DFT results

| Crystal | Functional | Remark | Result |
|---|---|---|---|
| aluminum-doped 4H-SiC with a doping concentration of 10^19.5 cm⁻³, grown at 1725 °C, an anion share of 0.9 and a hydrogen pressure of 10^−1 bar | VASP (PBEsol with hybrid band edges) | hydrogen from H2 or its compound with the anion, whichever gives it the lower chemical potential | log₁₀(p/cm⁻³) 17.05; acceptor energy level 0.354 eV; solid solubility as log10(atoms/cm³) 19.67; chemical potential excess over saturation -0.110 eV |
| ZnSe-based alloy (ZnTe fraction: 50%, dopant: P, doping level: 10^17.9/cm³, growth temp.: 750 °C, anion share: 0.55) | Our DFT code (r²SCAN) | - | log₁₀(p/cm⁻³) 17.59; solid solubility as log10(atoms/cm³) 18.88; chemical potential excess over saturation -0.372 eV |
| niobium-doped WS2 with a dopant concentration of 10^20.6 cm⁻³, grown at 900 °C and anion share 0.4 | VASP (PBEsol) | - | log₁₀(p/cm⁻³) 20.60; acceptor energy level 0.110 eV; solid solubility as log10(atoms/cm³) 20.56; chemical potential excess over saturation 0.0282 eV |
| beryllium-doped GaAs with a dopant concentration of 10^17 cm⁻³, grown at 1000 °C and anion share 0.6 | VASP (PBEsol with hybrid band edges) | - | log₁₀(p/cm⁻³) 16.96; acceptor energy level 0.0202 eV; chemical potential excess over saturation -1.65 eV |
| sodium-doped SnS with a dopant concentration of 10^19 cm⁻³, grown at 450 °C and anion share 1 | VASP (PBEsol with hybrid band edges) | - | log₁₀(p/cm⁻³) 19.22; log10 of the compensating charge density in cm⁻³ 12.06; chemical potential excess over saturation -0.331 eV |
| zinc-doped GaSb with a dopant concentration of 10^19.7 cm⁻³, annealed at 375 °C after growth at 700 °C, an anion share of 0.5 and a hydrogen partial pressure of 10^−2.5 bar | VASP (PBEsol) | - | log₁₀(p/cm⁻³) 19.78; log10 of the compensating charge density in cm⁻³ 15.17; solid solubility as log10(atoms/cm³) 20.69; chemical potential excess over saturation -0.589 eV |
| WS2-based alloy (MoS2 fraction: 5%, dopant: Nb, doping level: 10^20.6/cm³, growth temp.: 1100 °C, anion share: 0.87) | HSE06 defect energies with mass action | - | log₁₀(p/cm⁻³) 20.60; chemical potential excess over saturation -0.0717 eV |
| phosphorus-doped CdTe with a dopant concentration of 10^17.75 cm⁻³, grown at 1000 °C and anion share 0.2 | VASP (PBEsol) | - | log₁₀(p/cm⁻³) 17.69; log10 of the compensating charge density in cm⁻³ 16.45; solid solubility as log10(atoms/cm³) 19.74; chemical potential excess over saturation -0.713 eV |